First-principles data

Q: What does PBE0-D3(BJ)//ωB97X-D3(BJ) give for an intermediate species in the vapor-phase reaction between Pt(CH3)2(CO)2 and SiH4 that yields Pt(SiH3)(CH3)(CO)2 and CH4 (singlet spin state, its reacting bonds limited to the old platinum–carbon and the new platinum–silicon) (remark: not checked against measurements)?
A: The enthalpy at 298 K relative to the separated reactants is 26.9 kJ/mol.

Q: What does r²SCAN-D4//ωB97X-D3(BJ) give for the product complex of the gas-phase reaction HfCpCl3 + SiH(OSiH3)3 → HfHCl3 + Si(OSiH3)3(cyclo[CHCHCHCHCH]) (singlet; second reactant: a molecular model of a hydride; surface modeled: silica) (remark: not checked against measurements)?
A: The enthalpy at 298 K relative to the separated reactants is 100.4 kJ/mol.

Q: What does r²SCAN-D4//ωB97X-D3(BJ) give for the product complex of the gas-phase reaction CH3C(O)OH + Si(OH)3(Si(OH)3) → SiH(OH)3 + Si(OH)3(OC(O)(CH3)) (singlet; second reactant: a molecular model of an oxygen vacancy, which is an Si-Si bond; surface modeled: silica) (remark: not checked against measurements)?
A: The enthalpy at 298 K relative to the separated reactants is -181.2 kJ/mol.

Task: estimate the PBE0-D3(BJ)//ωB97X-D3(BJ) result for the pre-reactive complex for the protonolysis reaction SiH2Cl2 + N2H4 → SiHCl2NHNH2 + H2 in the gas phase (calculated as a singlet) (remark: not checked against measurements).
Answer: enthalpy at 298 K relative to the separated reactants -28.9 kJ/mol